DFT results

Formula  Symmetry  Method  Result
K2NaTaTe4  I-42m  r2SCAN+rVV10 shifted to the HSE06 gap  long-wavelength refractive index 2.51; electronic dielectric constant 6.32; RI at 589 nm 3.05; long-wavelength refractive-index anisotropy 0.019; Δn(589 nm) 0.071; absorption threshold for vertical transitions at α = 1 μm⁻¹ 1.73 eV
CsGd(SeO4)2  P-3  r2SCAN shifted to the HSE06 gap  long-wavelength refractive index 1.62; electronic dielectric constant 2.63; RI at 589 nm 1.64; long-wavelength refractive-index anisotropy 0.021; Δn(589 nm) 0.022; Abbe number V_d 53
MnN2F2  C2/m  r2SCAN+rVV10 shifted to the HSE06 gap  long-wavelength refractive index 1.46; electronic dielectric constant 2.13; RI at 589 nm 1.47; long-wavelength refractive-index anisotropy 0.107; Δn(589 nm) 0.111; Abbe number V_d 76
LiCa2FeN2  P4_2/mnm  r2SCAN shifted to the HSE06 gap  long-wavelength refractive index 2.59; electronic dielectric constant 6.69; RI at 589 nm 3.31; long-wavelength refractive-index anisotropy 0.023; Δn(589 nm) 0.389; absorption threshold for vertical transitions at α = 1 μm⁻¹ 2.09 eV
CaV2(P2O7)2  P-1  r2SCAN+U shifted to the HSE06 gap  long-wavelength refractive index 1.69; electronic dielectric constant 2.87; RI at 589 nm 1.72; long-wavelength refractive-index anisotropy 0.073; Δn(589 nm) 0.083; Abbe number V_d 38
Ba4PbBr10  Immm  r2SCAN+rVV10 shifted to the HSE06 gap  long-wavelength refractive index 1.89; electronic dielectric constant 3.57; RI at 589 nm 1.94; long-wavelength refractive-index anisotropy 0.001; Δn(589 nm) 0.000; Abbe number V_d 24
CaBiO2(NO3)  Imm2  r2SCAN+rVV10 shifted to the HSE06 gap  long-wavelength refractive index 1.95; electronic dielectric constant 3.80; RI at 589 nm 2.01; long-wavelength refractive-index anisotropy 0.202; Δn(589 nm) 0.231; Abbe number V_d 20
K2CoTiS4  Fddd  r2SCAN+rVV10 shifted to the HSE06 gap  long-wavelength refractive index 2.12; electronic dielectric constant 4.48; RI at 589 nm 2.24; long-wavelength refractive-index anisotropy 0.325; Δn(589 nm) 0.459; absorption threshold for vertical transitions at α = 1 μm⁻¹ 2.73 eV
PaON  Pnma  r2SCAN shifted to the HSE06 gap  long-wavelength refractive index 2.68; electronic dielectric constant 7.18; RI at 589 nm 2.83; long-wavelength refractive-index anisotropy 0.042; Δn(589 nm) 0.051; Abbe number V_d 14
Ca2NiTe4O10Cl2  P-1  r2SCAN+U shifted to the HSE06 gap  long-wavelength refractive index 1.98; electronic dielectric constant 3.91; RI at 589 nm 2.03; long-wavelength refractive-index anisotropy 0.153; Δn(589 nm) 0.171; Abbe number V_d 27
YCo3O6  C2/m  r2SCAN+U shifted to the HSE06 gap  long-wavelength refractive index 2.21; electronic dielectric constant 4.87; RI at 589 nm 2.29; long-wavelength refractive-index anisotropy 0.121; Δn(589 nm) 0.140; Abbe number V_d 20
KPbGaF6  P312  r2SCAN shifted to the HSE06 gap+SOC  long-wavelength refractive index 1.52; electronic dielectric constant 2.32; RI at 589 nm 1.54; long-wavelength refractive-index anisotropy 0.044; Δn(589 nm) 0.045; Abbe number V_d 41
C12H15N5O5  P-1  r2SCAN+rVV10 shifted to the HSE06 gap  long-wavelength refractive index 1.81; electronic dielectric constant 3.26; RI at 589 nm 1.91; long-wavelength refractive-index anisotropy 0.453; Δn(589 nm) 0.630; absorption threshold for vertical transitions at α = 1 μm⁻¹ 2.72 eV
Rb3K2AuBi2  R-3m  r2SCAN+rVV10 shifted to the HSE06 gap  long-wavelength refractive index 2.76; electronic dielectric constant 7.62; RI at 589 nm 4.27; long-wavelength refractive-index anisotropy 0.716; Δn(589 nm) 3.197; absorption threshold for vertical transitions at α = 1 μm⁻¹ 1.46 eV
Pm6ReO12  R-3  r2SCAN shifted to the HSE06 gap  long-wavelength refractive index 2.09; electronic dielectric constant 4.38; RI at 589 nm 2.12; long-wavelength refractive-index anisotropy 0.045; Δn(589 nm) 0.033; absorption threshold for vertical transitions at α = 1 μm⁻¹ 1.73 eV
TiSi2O6  Pbca  r2SCAN shifted to the HSE06 gap  long-wavelength refractive index 1.81; electronic dielectric constant 3.26; RI at 589 nm 1.84; long-wavelength refractive-index anisotropy 0.076; Δn(589 nm) 0.086; Abbe number V_d 33
PbCo2F8  I-42m  r2SCAN+U shifted to the HSE06 gap  long-wavelength refractive index 1.76; electronic dielectric constant 3.11; RI at 589 nm 1.82; long-wavelength refractive-index anisotropy 0.039; Δn(589 nm) 0.048; Abbe number V_d 17
Ba4Sn3O10  Cmce  r2SCAN shifted to the HSE06 gap  long-wavelength refractive index 1.90; electronic dielectric constant 3.62; RI at 589 nm 1.94; long-wavelength refractive-index anisotropy 0.048; Δn(589 nm) 0.051; Abbe number V_d 39
FeV2O6  C2/m  r2SCAN+U shifted to the HSE06 gap  long-wavelength refractive index 2.42; electronic dielectric constant 5.85; RI at 589 nm 2.64; long-wavelength refractive-index anisotropy 0.244; Δn(589 nm) 0.341; absorption threshold for vertical transitions at α = 1 μm⁻¹ 2.17 eV
CsNaSiH6  P312  r2SCAN shifted to the HSE06 gap  long-wavelength refractive index 1.65; electronic dielectric constant 2.73; RI at 589 nm 1.69; long-wavelength refractive-index anisotropy 0.020; Δn(589 nm) 0.023; Abbe number V_d 23
Rb2Na2HgAs2  R-3m  r2SCAN+rVV10 shifted to the HSE06 gap  long-wavelength refractive index 2.41; electronic dielectric constant 5.83; RI at 589 nm 2.94; long-wavelength refractive-index anisotropy 0.663; Δn(589 nm) 1.054; absorption threshold for vertical transitions at α = 1 μm⁻¹ 1.82 eV
NaAuF6  R-3  r2SCAN shifted to the HSE06 gap  long-wavelength refractive index 1.67; electronic dielectric constant 2.80; RI at 589 nm 1.71; long-wavelength refractive-index anisotropy 0.012; Δn(589 nm) 0.013; Abbe number V_d 27
RbAg2VO4  I-42m  r2SCAN shifted to the HSE06 gap  long-wavelength refractive index 2.06; electronic dielectric constant 4.25; RI at 589 nm 2.15; long-wavelength refractive-index anisotropy 0.003; Δn(589 nm) 0.015; Abbe number V_d 14
PbAl2Ti2O8  P-3  r2SCAN shifted to the HSE06 gap+SOC  long-wavelength refractive index 1.85; electronic dielectric constant 3.43; RI at 589 nm 1.89; long-wavelength refractive-index anisotropy 0.041; Δn(589 nm) 0.047; Abbe number V_d 30